Calculated properties

formula; space group; system; functional; remark; result; experiment
F6 Li2 Na1 Zn1; I4/m; -; DFT-PBEsol; -; "ρ_calc 2.962 g/cm^3; mean nearest-neighbour distance 2.003 Å; cell parameter a 5.592 Å; lattice parameter c 7.754 Å; ⟨dNN⟩ (Li site, 12-fold coordination) 2.820 Å"; -
Bi1 Ge2 S5 Sb1; R3m; -; r2SCAN+rVV10; -; "ρ_calc 5.018 g/cm^3; mean nearest-neighbour distance 2.622 Å; cell parameter a 3.842 Å; lattice parameter c 49.42 Å; d_avg (S site to first-shell neighbours) 2.762 Å"; -
CoIn2Cu; P4/mmm; -; DFT (r2SCAN); not the ground state; "ρ_calc 9.223 g/cm^3; mean nearest-neighbour distance 2.727 Å; cell parameter a 3.204 Å; lattice parameter c 6.176 Å; ⟨dNN⟩ (In site, 12-fold coordination) 2.877 Å"; -
S1 Se2 Sn4 Te1; Cmmm; -; DFT (r2SCAN); -; "ρ_calc 5.950 g/cm^3; mean nearest-neighbour distance 2.972 Å; cell parameter a 8.535 Å; b 12.09 Å; lattice parameter c 4.285 Å; ⟨dNN⟩ (Sn site, 6-fold coordination) 3.026 Å"; -
Ag5 Fe4; I4/mmm; -; DFT (r2SCAN); -; "ρ_calc 9.210 g/cm^3; mean nearest-neighbour distance 2.570 Å; cell parameter a 8.365 Å; lattice parameter c 3.931 Å; ⟨dNN⟩ (Ag site, 12-fold coordination) 2.836 Å"; -
aluminum arsenide (AlAs); -; under uniaxial strain of +3% in the [110] direction; DFT (r2SCAN); -; "ρ_calc 3.643 g/cm^3; mean nearest-neighbour distance 2.460 Å; minimum first-shell distance around As 2.460 Å; maximum first-shell bond length around arsenic 2.483 Å; average strain perpendicular to the loading direction -0.737 %"; unstrained AlAs (zincblende, F-43m): density 3.74 g/cm³ (300 K)
N1 Ni1 Si1 Y1; P4/nmm; -; DFT (r2SCAN); -; "ρ_calc 5.817 g/cm^3; mean nearest-neighbour distance 2.012 Å; cell parameter a 3.634 Å; lattice parameter c 8.201 Å; ⟨dNN⟩ (Y site, 5-fold coordination) 2.523 Å"; -
Al1 N2 Sc1; C2/m; -; DFT-PBEsol; -; "ρ_calc 4.225 g/cm^3; mean nearest-neighbour distance 2.093 Å; cell parameter a 10.03 Å; b 3.022 Å; lattice parameter c 5.259 Å; angle β between the conventional lattice vectors a and c 99.47 deg"; -
K2NaAs; F-43m; -; hybrid DFT (HSE06); -; "ρ_calc 2.521 g/cm^3; mean nearest-neighbour distance 3.352 Å; cell parameter a 7.742 Å; ⟨dNN⟩ (As site, 8-fold coordination) 3.352 Å"; -
ZnScSe2; P4/mmm; -; DFT-PBEsol; -; "ρ_calc 5.676 g/cm^3; mean nearest-neighbour distance 2.671 Å; cell parameter a 3.777 Å; lattice parameter c 5.503 Å; ⟨dNN⟩ (Zn site, 6-fold coordination) 2.698 Å"; -
V3W5; Im-3m; -0.75% biaxial strain in the (110) plane; DFT (r2SCAN); -; "ρ_calc 15.12 g/cm^3; mean nearest-neighbour distance 2.661 Å; minimum first-shell distance around W 2.661 Å; maximum first-shell bond length around tungsten 2.688 Å; strain along the (110) plane normal 0.769 %"; -
Cl8 Cs1 Rb3; Cm; -; DFT-PBEsol; -; "ρ_calc 2.639 g/cm^3; mean nearest-neighbour distance 2.704 Å; cell parameter a 18.16 Å; b 6.192 Å; lattice parameter c 8.495 Å; angle β between the conventional lattice vectors a and c 117.6 deg"; -
Ge1 O4 Si1; Cmmm; -; DFT (r2SCAN); -; "ρ_calc 5.332 g/cm^3; mean nearest-neighbour distance 1.804 Å; cell parameter a 6.047 Å; b 6.112 Å; lattice parameter c 2.776 Å; ⟨dNN⟩ (Ge site, 6-fold coordination) 1.876 Å"; -
Heusler Co2MnGa; Fm-3m; under uniaxial strain of +0.8% in the [110] direction; DFT (r2SCAN); -; "ρ_calc 8.773 g/cm^3; mean nearest-neighbour distance 2.456 Å; minimum first-shell distance around Ga 2.456 Å; maximum first-shell bond length around gallium 2.467 Å; average strain perpendicular to the loading direction -0.204 %"; -
Ag1 F4 Mg1; I4/mcm; -; DFT (r2SCAN); -; "ρ_calc 4.967 g/cm^3; mean nearest-neighbour distance 2.114 Å; cell parameter a 5.105 Å; lattice parameter c 10.68 Å; ⟨dNN⟩ (Mg site, 8-fold coordination) 2.163 Å"; -
Cd3 Mg1 O4; Cmmm; -; DFT (r2SCAN); -; "ρ_calc 7.183 g/cm^3; mean nearest-neighbour distance 2.250 Å; cell parameter a 6.542 Å; b 9.245 Å; lattice parameter c 3.253 Å; ⟨dNN⟩ (Cd site, 6-fold coordination) 2.345 Å"; -